Calculated properties

crystal; symmetry; system; functional; remark; result
3C-SiC; F-43m; Cu on C's site, charge +2, 1 unpaired electron, no free-carrier scattering, 1e20 defects/cm³; PBEsol (partly with r2SCAN force constants) + T-matrix and Boltzmann transport; "the same calculation in r2SCAN missed its lab check on dopants that give free carriers; the defect's scattering is probably a little low; leaves out scattering by the defect's spin or reorientation; rough, as its electronic state depends on the k-points; sensitive to a small gap between the defect's levels"; "average inverse relaxation time for phonon-defect scattering at 2 THz 8.1 ns⁻¹; average inverse relaxation time for phonon-defect scattering at 3 THz 260 ns⁻¹; average inverse relaxation time for phonon-defect scattering at 4 THz 64 ns⁻¹; average inverse relaxation time for phonon-defect scattering at 6 THz 170 ns⁻¹; average inverse relaxation time for phonon-defect scattering at 8 THz 160 ns⁻¹; average inverse relaxation time for phonon-defect scattering at 12 THz 160 ns⁻¹"
diamond cubic Si; Fd-3m; Rh on Si's site, neutral, 1 unpaired electron, 1e20 defects/cm³; HSE06 (partly with r2SCAN force constants) + T-matrix and Boltzmann transport; "the same calculation in r2SCAN missed its lab check; leaves out scattering by the defect's spin or reorientation; rough, as its electronic state depends on the k-points"; "average inverse relaxation time for phonon-defect scattering at 1 THz 19 ns⁻¹; average inverse relaxation time for phonon-defect scattering at 1.5 THz 900 ns⁻¹; average inverse relaxation time for phonon-defect scattering at 2 THz 69 ns⁻¹; average inverse relaxation time for phonon-defect scattering at 3 THz 190 ns⁻¹; average inverse relaxation time for phonon-defect scattering at 4 THz 130 ns⁻¹; average inverse relaxation time for phonon-defect scattering at 6 THz 120 ns⁻¹"
zinc-blende InAs; F-43m; Sn on As's site, charge +1, 2 unpaired electrons, no free-carrier scattering, 1e20 defects/cm³; PBEsol (partly with r2SCAN force constants) + T-matrix and Boltzmann transport; "the same calculation in r2SCAN missed its lab check on dopants that give free carriers; the defect's scattering is probably a little low; leaves out scattering by the defect's spin or reorientation; rough, as its electronic state depends on the k-points; the host's gap nearly or wholly closes in this functional"; "average inverse relaxation time for phonon-defect scattering at 0.5 THz 0.35 ns⁻¹; average inverse relaxation time for phonon-defect scattering at 1 THz 31 ns⁻¹; average inverse relaxation time for phonon-defect scattering at 1.5 THz 70 ns⁻¹; average inverse relaxation time for phonon-defect scattering at 2 THz 71 ns⁻¹"
MgO; No. 225; Cu incorporated on the Mg sublattice, charge state q = 0, spin S = 1/2, defect density 1×10²⁰ cm⁻³; r2SCAN + T-matrix and Boltzmann transport; "this method missed its lab check; leaves out scattering by the defect's spin or reorientation"; "average inverse relaxation time for phonon-defect scattering at 2 THz 5.0 ns⁻¹; average inverse relaxation time for phonon-defect scattering at 3 THz 34 ns⁻¹; average inverse relaxation time for phonon-defect scattering at 4 THz 110 ns⁻¹; average inverse relaxation time for phonon-defect scattering at 6 THz 220 ns⁻¹; average inverse relaxation time for phonon-defect scattering at 8 THz 60 ns⁻¹; average inverse relaxation time for phonon-defect scattering at 12 THz 58 ns⁻¹"
beta-Ga2O3; C2/m; Pb on Ga's site, octahedral Ga site, charge +1, no free-carrier scattering, 1e20 defects/cm³; PBEsol (partly with r2SCAN force constants) + T-matrix and Boltzmann transport; "the same calculation in r2SCAN missed its lab check on dopants that give free carriers; the defect's scattering is probably a little low"; "average inverse relaxation time for phonon-defect scattering at 1.5 THz 7.8 ns⁻¹; average inverse relaxation time for phonon-defect scattering at 2 THz 85 ns⁻¹; average inverse relaxation time for phonon-defect scattering at 3 THz 88 ns⁻¹; average inverse relaxation time for phonon-defect scattering at 4 THz 62 ns⁻¹; average inverse relaxation time for phonon-defect scattering at 6 THz 66 ns⁻¹"
ZnInGaO4; No. 160; Pt incorporated on the In sublattice, ordered host, 1×10²⁰ defects per cm³ in charge state +1, excluding free-carrier scattering; PBEsol (partly with r2SCAN force constants) + T-matrix and Boltzmann transport; "the same calculation in r2SCAN missed its lab check on dopants that give free carriers; the defect's scattering is probably a little low; the real, disordered material conducts heat much less well"; "average inverse relaxation time for phonon-defect scattering at 0.5 THz 0.020 ns⁻¹; average inverse relaxation time for phonon-defect scattering at 1 THz 0.29 ns⁻¹; average inverse relaxation time for phonon-defect scattering at 1.5 THz 1.4 ns⁻¹"
cubic BAs; -; Ti interstitial defect, 1 × 10^20 defects per cm^3, each with charge +1 and 3 unpaired electrons, no phonon scattering by free carriers; PBEsol (partly with r2SCAN force constants) + T-matrix and Boltzmann transport; "the same calculation in r2SCAN missed its lab check on dopants that give free carriers; leaves out scattering by the defect's spin or reorientation"; "average inverse relaxation time for phonon-defect scattering at 1.5 THz 0.33 ns⁻¹; average inverse relaxation time for phonon-defect scattering at 2 THz 1.1 ns⁻¹; average inverse relaxation time for phonon-defect scattering at 3 THz 7.6 ns⁻¹; average inverse relaxation time for phonon-defect scattering at 4 THz 62 ns⁻¹; average inverse relaxation time for phonon-defect scattering at 6 THz 130 ns⁻¹; average inverse relaxation time for phonon-defect scattering at 8 THz 75 ns⁻¹"
wurtzite InN; -; La incorporated on the In sublattice, 1 × 10²⁰ neutral defects per cubic centimeter; HSE06 (partly with r2SCAN force constants) + T-matrix and Boltzmann transport; the same calculation in r2SCAN missed its lab check; "average inverse relaxation time for phonon-defect scattering at 0.5 THz 0.040 ns⁻¹; average inverse relaxation time for phonon-defect scattering at 1 THz 0.71 ns⁻¹; average inverse relaxation time for phonon-defect scattering at 1.5 THz 5.1 ns⁻¹; average inverse relaxation time for phonon-defect scattering at 2 THz 41 ns⁻¹; average inverse relaxation time for phonon-defect scattering at 3 THz 38 ns⁻¹; average inverse relaxation time for phonon-defect scattering at 4 THz 16 ns⁻¹"
rutile SnO2; P42/mnm; Mg on Sn's site, charge -1, 1 unpaired electron, no free-carrier scattering, 1e20 defects/cm³; PBEsol (partly with r2SCAN force constants) + T-matrix and Boltzmann transport; "the same calculation in r2SCAN missed its lab check on dopants that give free carriers; the defect's scattering is probably a little low; leaves out scattering by the defect's spin or reorientation; the change in the bonds probably reaches beyond the atoms calculated; sensitive to a small gap between the defect's levels"; "average inverse relaxation time for phonon-defect scattering at 1.5 THz 2.9 ns⁻¹; average inverse relaxation time for phonon-defect scattering at 2 THz 8.8 ns⁻¹; average inverse relaxation time for phonon-defect scattering at 3 THz 74 ns⁻¹; average inverse relaxation time for phonon-defect scattering at 4 THz 87 ns⁻¹; average inverse relaxation time for phonon-defect scattering at 6 THz 110 ns⁻¹; average inverse relaxation time for phonon-defect scattering at 8 THz 110 ns⁻¹"